formula  symmetry  system  functional  remark  result
anti-ThCr2Si2-type La2BiO2  -  -  DFT (PBEsol)  -  V/N 22.9 Å^3/atom
Zn4InGaO7  P6_3/mmc, No. 194  (0001) plane strained biaxially by +2.4%, remaining dimensions unchanged  DFT (PBEsol)  -  lowest optical phonon frequency at Γ (imaginary shown as negative) 26.99 cm⁻¹
ZrTi2CuIn2  I4/mmm, No. 139  -  PET-OMat-S (machine-learned potential)  -  Voigt–Reuss–Hill shear modulus 38.34 GPa; Young's modulus E in the Hill approximation 101.6 GPa; c11 138.3 GPa; c12 71.90 GPa; c13 79.25 GPa; c33 131.9 GPa
NaIr2  Fd-3m, No. 227  -  HSE06 hybrid DFT  -  V/N 16.7 Å^3/atom
Y3Ni2CuAl3  P-62m, No. 189  -  MACE-MPA-0 (machine-learned potential)  -  lowest optical phonon frequency at Γ (imaginary shown as negative) 97.55 cm⁻¹
Sr2CaS3  P-3m1, No. 164  -  HSE06 hybrid DFT  -  calculated direct gap E_g,dir 4.065 eV
Sn2V2CGe3  Pmm2, No. 25  constrained to the Sn2Si2CGe3 lattice  r2SCAN meta-GGA  -  net magnetization 0.31 μB/atom
Sn3Ge2S10  P-3m1  -2.4% biaxial strain in the (0001) plane  rVV10  -  lowest optical phonon frequency at Γ (imaginary shown as negative) 15.66 cm⁻¹
MoGeSi  Imm2, No. 44  constrained to the TiGeSi lattice  DFT-LDA  -  near-Fermi-level density of states (DOS, window half-width ≈ 0.2 eV) 0.354 states/eV per atom; mean Fermi speed 4.804 10⁵ m/s
SrCa2F6  P-31m  -  DFT (PBEsol)  -  effective mass of electrons 0.57 mₑ
Cd2Si2PSbAs2  C2, No. 5  -  PET-MAD-S 1.6 (machine-learned potential)  without LO-TO splitting  highest phonon wavenumber at q = 0 (without LO–TO splitting) 440 cm⁻¹
Mg4LaY  F-43m, No. 216  -1.5% equibiaxial strain in (110)  DFT (PBEsol)  without LO-TO splitting  highest phonon wavenumber at q = 0 (without LO–TO splitting) 332 cm⁻¹
Mg5CdZn2O8  P4/mmm  -  G0W0+BSE  -  589 nm refractive index with excitonic contributions included 1.951
Mg2ZnBN3  P63/mmc  -  r2SCAN meta-GGA  -  V/N 12.1 Å^3/atom
AgZr3  I4/mmm  -  DFT (PBEsol)  without LO-TO splitting  highest phonon wavenumber at q = 0 (without LO–TO splitting) 192 cm⁻¹
KAcTe2  R-3m, No. 166  -  AK13  -  average electronic part of the relative permittivity 4.445; static refractive index n(0) averaged over directions 2.108; birefringence (n_e − n_o) -0.264